Calculated properties

Calculations on the gas-phase dissociative ionization e⁻ + Zr(vinyl)(NMe2)3 → Zr(vinyl)(NMe2)2 + NMe2⁺ (rearranged) + 2 e⁻ with PBE0-D3(BJ)//ωB97X-D3(BJ) (remark: not checked against measurements) yield a thermochemical threshold Eth(0 K) of 9.52 eV. Calculations on the gas-phase ion-pair formation e⁻ + NbCl4(NEtMe) → NbCl3(NEtMe)⁺ + Cl⁻ + e⁻ with B2GP-PLYP-D3(BJ)//ωB97X-D3(BJ) (remark: not checked against measurements) yield a thermochemical threshold Eth(0 K) of 6.42 eV. With ωB97M-V//ωB97X-D3(BJ), we obtain for the gas-phase dissociative ionization e⁻ + Nb(O)Et3 → Nb(O)Et2⁺ + C2H5 + 2 e⁻ (remark: not checked against measurements) a thermochemical threshold Eth(0 K) of 9.06 eV. Calculations on the gas-phase dissociative ionization e⁻ + ZrCl3(NMe2) → ZrCl3 + NMe2⁺ (rearranged) + 2 e⁻ with B2GP-PLYP-D3(BJ)//ωB97X-D3(BJ) (remark: not checked against measurements) yield a thermochemical threshold Eth(0 K) of 9.73 eV. Calculations on the gas-phase ion-pair formation e⁻ + Cr(CO)5(SMe2) → Cr(CO)4(SMe2)⁻ + CO⁺ + e⁻ with B2GP-PLYP-D3(BJ)//ωB97X-D3(BJ) (remark: not checked against measurements; spin-contaminated) yield a thermochemical threshold Eth(0 K) of 14.89 eV. Calculations on the gas-phase ion-pair formation e⁻ + Hf(OMe)3(OSiMe3) → Hf(OMe)2(OSiMe3)⁺ (rearranged) + OCH3⁻ + e⁻ with r²SCAN-D4//ωB97X-D3(BJ) (remark: not checked against measurements) yield a thermochemical threshold Eth(0 K) of 9.12 eV. With ωB97M-V//ωB97X-D3(BJ), we obtain for the electron-induced ion-pair dissociation of gaseous Cr(C₆H₆)(CO)₃ into CO⁺ and Cr(C₆H₆)(CO)₂⁻ (remark: not checked against measurements; the double hybrid and the other functionals disagree) a thermochemical threshold Eth(0 K) of 15.20 eV. With r²SCAN-D4//ωB97X-D3(BJ), we obtain for the gas-phase dissociative electron attachment e⁻ + La(NH2)(NMe2)2 → La(NMe2)2⁻ + NH2 (remark: not checked against measurements) a thermochemical threshold Eth(0 K) of 3.33 eV. Calculations on the gas-phase ion-pair formation e⁻ + AsMe2(OtBu) → AsMe(OtBu)⁺ + CH3⁻ + e⁻ with PBE0-D3(BJ)//ωB97X-D3(BJ) (remark: not checked against measurements) yield a thermochemical threshold Eth(0 K) of 9.72 eV. Calculations on the gas-phase dissociative electron attachment e⁻ + Te(NH2)(OtBu) → Te(NH2) + OtBu⁻ with B2GP-PLYP-D3(BJ)//ωB97X-D3(BJ) (remark: not checked against measurements) yield a thermochemical threshold Eth(0 K) of 0.61 eV. With ωB97M-V//ωB97X-D3(BJ), we obtain for the gas-phase ion-pair formation e⁻ + Cu(acac)(NMe3) → Cu(NMe3)⁺ + acac⁻ + e⁻ (acac: acetylacetonato) (remark: not checked against measurements) a thermochemical threshold Eth(0 K) of 6.85 eV. With CCSD(T)//ωB97X-D3(BJ), we obtain for the gas-phase dissociative ionization e⁻ + SbCl3(SMe2) → SbCl3 + Me2S⁺ + 2 e⁻ (remark: not checked against measurements) a thermochemical threshold Eth(0 K) of 9.02 eV. Calculations on the gas-phase dissociative electron attachment e⁻ + Sc(OH)(OiPr)2 → Sc(OH)(OiPr) + OiPr⁻ with PBE0-D3(BJ)//ωB97X-D3(BJ) (remark: not checked against measurements) yield a thermochemical threshold Eth(0 K) of 3.15 eV. Calculations on the gas-phase ion-pair formation e⁻ + InCl2(hmds) → InCl2⁻ + hmds⁺ (rearranged) + e⁻ (hmds: bis(trimethylsilyl)amido) with ωB97M-V//ωB97X-D3(BJ) (remark: not checked against measurements) yield a thermochemical threshold Eth(0 K) of 5.61 eV. With r²SCAN-D4//ωB97X-D3(BJ), we obtain for the gas-phase dissociative ionization e⁻ + Ti(OMe)4(NHMe2) → Ti(OMe)4⁺ + HNMe2 + 2 e⁻ (remark: not checked against measurements) a thermochemical threshold Eth(0 K) of 9.16 eV. Calculations on the gas-phase dissociative ionization e⁻ + SbMe2Ph → SbMe2 + Ph⁺ + 2 e⁻ with B2GP-PLYP-D3(BJ)//ωB97X-D3(BJ) (remark: not checked against measurements) yield a thermochemical threshold Eth(0 K) of 11.19 eV. With ωB97M-V//ωB97X-D3(BJ), we obtain for the gas-phase dissociative ionization e⁻ + P(NMe2)2 → P(NMe2) + NMe2⁺ (rearranged) + 2 e⁻ (remark: not checked against measurements) a thermochemical threshold Eth(0 K) of 8.47 eV. Calculations on the gas-phase dissociative ionization e⁻ + RuH(hfac)(CO)2 → RuH(CO)2 + hfac⁺ (rearranged) + 2 e⁻ (hfac: hexafluoroacetylacetonato) with r²SCAN-D4//ωB97X-D3(BJ) (remark: not checked against measurements) yield a thermochemical threshold Eth(0 K) of 14.97 eV. Calculations on the gas-phase dissociative ionization e⁻ + Ru(NH2)(hfac)(CO)2 → Ru(NH2)(CO)2⁺ + hfac + 2 e⁻ (hfac: hexafluoroacetylacetonato) with ωB97M-V//ωB97X-D3(BJ) (remark: not checked against measurements; a ground state's spin is unsure) yield a thermochemical threshold Eth(0 K) of 11.43 eV. Calculations on the gas-phase dissociative ionization e⁻ + GeCl2(NMe3) → GeCl(NMe3) + Cl⁺ + 2 e⁻ with CCSD(T)//ωB97X-D3(BJ) (remark: not checked against measurements) yield a thermochemical threshold Eth(0 K) of 17.05 eV. With ωB97M-V//ωB97X-D3(BJ), we obtain for the gas-phase electron-impact dissociative ionization AsH₂(NiPr₂) + e⁻ → NiPr₂⁺ (rearranged) + AsH₂ + 2e⁻ (remark: not checked against measurements) a thermochemical threshold Eth(0 K) of 6.75 eV. Calculations on the gas-phase dissociative ionization e⁻ + Si(NH2)(NMe2) → Si(NH2) + NMe2⁺ (rearranged) + 2 e⁻ with r²SCAN-D4//ωB97X-D3(BJ) (remark: not checked against measurements) yield a thermochemical threshold Eth(0 K) of 9.47 eV. With ωB97M-V//ωB97X-D3(BJ), we obtain for the gas-phase dissociative ionization e⁻ + VPhCl3 → VPhCl2 + Cl⁺ + 2 e⁻ (remark: not checked against measurements) a thermochemical threshold Eth(0 K) of 16.18 eV. With PBE0-D3(BJ)//ωB97X-D3(BJ), we obtain for the gas-phase dissociative electron attachment e⁻ + P(NH2)(OtBu)2 → P(OtBu)2⁻ + NH2 (remark: not checked against measurements) a thermochemical threshold Eth(0 K) of 2.95 eV. With r²SCAN-D4//ωB97X-D3(BJ), we obtain for the gas-phase dissociative electron attachment e⁻ + Cu(OH)(iPr-amd) → Cu(iPr-amd) + OH⁻ (iPr-amd: N,N'-diisopropylacetamidinato) (remark: not checked against measurements) a thermochemical threshold Eth(0 K) of 1.97 eV. With ωB97M-V//ωB97X-D3(BJ), we obtain for the gas-phase dissociative electron attachment e⁻ + VCl3(OtBu) → VCl3 + OtBu⁻ (remark: not checked against measurements) a thermochemical threshold Eth(0 K) of 1.49 eV. Calculations on the gas-phase ion-pair formation e⁻ + Se(NHMe)(NEtMe) → Se(NHMe)⁻ + NEtMe⁺ (rearranged) + e⁻ with ωB97M-V//ωB97X-D3(BJ) (remark: not checked against measurements) yield a thermochemical threshold Eth(0 K) of 5.67 eV. With CCSD(T)//ωB97X-D3(BJ), we obtain for the gas-phase dissociative ionization e⁻ + Ga(SMe)3 → Ga(SMe)2 + SMe⁺ (rearranged) + 2 e⁻ (remark: not checked against measurements) a thermochemical threshold Eth(0 K) of 11.29 eV. Calculations on the gas-phase dissociative ionization e⁻ + MoCl5(SMe) → MoCl5 + SMe⁺ (rearranged) + 2 e⁻ with r²SCAN-D4//ωB97X-D3(BJ) (remark: not checked against measurements) yield a thermochemical threshold Eth(0 K) of 8.82 eV. With r²SCAN-D4//ωB97X-D3(BJ), we obtain for the gas-phase dissociative ionization e⁻ + Pt(OH)(Me-amd) → Pt(Me-amd) + OH⁺ + 2 e⁻ (Me-amd: N,N'-dimethylacetamidinato) (remark: not checked against measurements) a thermochemical threshold Eth(0 K) of 17.35 eV. With B2GP-PLYP-D3(BJ)//ωB97X-D3(BJ), we obtain for the gas-phase ion-pair formation e⁻ + ScCl2(OtBu) → ScCl(OtBu)⁺ + Cl⁻ + e⁻ (remark: not checked against measurements) a thermochemical threshold Eth(0 K) of 7.95 eV. With PBE0-D3(BJ)//ωB97X-D3(BJ), we obtain for the gas-phase dissociative ionization e⁻ + RuH(iPr-amd)(CO)2 → RuH(CO)2⁺ + iPr-amd + 2 e⁻ (iPr-amd: N,N'-diisopropylacetamidinato) (remark: not checked against measurements) a thermochemical threshold Eth(0 K) of 11.61 eV.